Calculations on the (11-20) surface of RuPdSi4 in R-3m (4.0 Å film) with AM05 yield a calculated electronic band gap of 0.00 eV.